Boltzmann equation in the hybrid HSE06, with As's mass set to 28.1 predicts that As2Rh (P2_1/c) (temperature: 300, grain: 20, mass of: As, mass: 28.1) has a coherence fraction κ_C/κ_L at 300 K (HSE06 phonon BTE, one element's mass changed) of 0.23 %, a HSE06-BTE ratio of four-phonon to total scattering for heat-conducting modes at T = 300 K, with the mass of one atomic species altered of 1.7 %, a phonon mean free path at 50% cumulative lattice thermal conductivity at 300 K (BTE, HSE06, one element's mass changed) of 222.3 nm, a lattice thermal conductivity along the a axis at 300 K from the Boltzmann transport equation using HSE06, with the mass of one element altered of 40.54 W m⁻¹ K⁻¹, a lattice thermal conductivity along the b axis at 300 K from the Boltzmann transport equation in HSE06 with the atomic mass of one element changed of 49.13 W m⁻¹ K⁻¹ and a HSE06 phonon thermal conductivity in the c direction at 300 K from the Boltzmann transport equation with the mass of one atomic species changed of 44.76 W m⁻¹ K⁻¹. Eliashberg theory (on r2SCAN's linear response, with PBEsol's spin-orbit correction) predicts that HfTaSe (P4/nmm) (spin-orbit: if heavy) has a clean-limit coherence length (r2SCAN, with any SOC correction) of 49 nm and a r2SCAN λ⟨ω²⟩ with spin-orbit correction where applied of 178 meV². r2SCAN+rVV10 gives As4Ba3Li4(1 0 0) surface (Immm) a specific surface energy of 0.81 J m-2. r2SCAN+rVV10 predicts that CaGaGeH (P3m1) has a shear elastic modulus of 46 GPa and a Young's modulus of 110 GPa. DFT (r2SCAN) gives Nd4O13Si3Sr (P6_3) a r2SCAN phonon thermal conductivity in the a direction at 300 K from Boltzmann transport theory of 1.72 W m⁻¹ K⁻¹, a b-axis lattice thermal conductivity at 300 K from the Boltzmann transport equation with r2SCAN of 1.72 W m⁻¹ K⁻¹, a r2SCAN BTE lattice thermal conductivity along c at 300 K of 1.90 W m⁻¹ K⁻¹, a phonon mean free path at 50% cumulative lattice thermal conductivity at 300 K (BTE, r2SCAN) of 28.4 nm, a r2SCAN-BTE orientationally averaged lattice thermal conductivity at 300 K in the isotopically pure limit of 1.79 W m⁻¹ K⁻¹ and a four-phonon scattering fraction for heat-carrying modes at 300 K from the Boltzmann transport equation with r2SCAN of 15.0 %. r2SCAN, with independent particles gives Sc2SiSe (I41/amd) a film k at 193 nm of 1.70 and a n_film(193 nm) of 1.82. hybrid DFT (HSE06) gives ottemannite S3Sn2 (Pnma) a calculated minimum vertical gap between the valence and conduction bands of 1.31 eV and a bandgap calculated with spin–orbit coupling (SOC) of 1.24 eV. Experiment gives it a band gap of 1.09 eV. r2SCAN, from the optical spectrum predicts that HfN4Ta3 (Pm-3m) has a free-carrier plasma frequency ω_p of 9.99 eV. DFT (r2SCAN) predicts that μ-Co7Mo6 (remark: the magnetic order is undecided) has a net magnetization of 0.89 Bohr magnetons per atom. Boltzmann equation in r2SCAN predicts that B2CaO6Ti (R-3) has a Wigner coherence term as a fraction of the total lattice thermal conductivity at 300 K (r2SCAN, Boltzmann transport) of 4.18 %, a ratio of κ_L in the most conductive direction to that in the least conductive at 300 K (Boltzmann transport, r²SCAN) of 1.68, a smallest eigenvalue of the κ_L tensor at 300 K (r2SCAN-BTE) of 6.15 W m⁻¹ K⁻¹, an average phonon broadening relative to mode frequency at 300 K from the BTE with the r2SCAN functional of 1.49 % and a r2SCAN direction-averaged lattice thermal conductivity κ_L at 300 K of 8.94 W m⁻¹ K⁻¹. r2SCAN, without spin-orbit coupling, over all directions gives zinc-blende BePo (F-43m) a conduction-band effective mass of 0.37 m0. DFT (r2SCAN) predicts that GeRhY2 (Amm2) (spin-orbit: if heavy) has a r2SCAN electron-phonon resistivity at 300 K in the lowest-resistivity direction, including any SOC correction of 52.64 micro-ohm cm, a resistivity anisotropy ρ_max/ρ_min (r2SCAN, with any spin-orbit correction) of 2.36, a Ziman resistivity ρ_e-ph at T = 77 K of 13.35 micro-ohm cm, a (1/ρ)(dρ/dT) of the phonon-limited resistivity at 300 K in r2SCAN with any SOC correction of 0.348 % per K, a Drude relaxation time at 300 K (r2SCAN, with any spin-orbit correction) of 7.7 fs and a plasma energy ħω_p calculated with r2SCAN, including any SOC shift of 3.06 eV. DFT (r2SCAN) predicts that AuIrTe4 (P2/m) has a daylight transmittance at a film thickness of 10 nm of 20 %, a negative of the ratio of the real to the imaginary part of the permittivity at 633 nm of 0.00, a reflectivity R(λ = 633 nm) of 53 % and a difference in reflectivity between polarization directions at a wavelength of 633 nm of 7 points. DFT (r2SCAN) predicts that NbNi4 (I4/m) has a bandwidth of hyperbolic dispersion of 0.00 eV, a chroma √(a*² + b*²) of 5, a L* value of 81, a CIELAB a* of 3, a colour coordinate b* of -4 and a lowest principal plasma energy of 2.95 eV. Boltzmann equation in r2SCAN, with O's mass set to 108 gives Ag2O3 (Fdd2) (temperature: 300, grain: 20, mass of: O, mass: 108.0) a κ_l,avg (300 K, BTE, r2SCAN, mass of one element modified) of 8.08 W m⁻¹ K⁻¹, a phonon thermal conductivity κ_ph in the highest-κ direction at 300 K, from the Boltzmann equation with r2SCAN and a modified mass for one element of 9.83 W m⁻¹ K⁻¹, a smallest principal component of the lattice thermal conductivity tensor at 300 K from the Boltzmann transport equation with r²SCAN and a modified mass for one element of 5.13 W m⁻¹ K⁻¹, a ratio of κ_ph along the most conductive direction to that along the least conductive at 300 K with one element assigned a different mass (Boltzmann transport, r²SCAN meta-GGA) of 1.92, a κ_lat (avg., isotopically pure, 300 K, r2SCAN-BTE, mass of one element modified) of 8.11 W m⁻¹ K⁻¹ and a mean phonon Γ/ω at 300 K (r2SCAN BTE, atomic mass of one species altered) of 0.70 %. r2SCAN+rVV10 gives Br6K2Tc (Fm-3m) a calculated electronic band gap of 1.70 eV.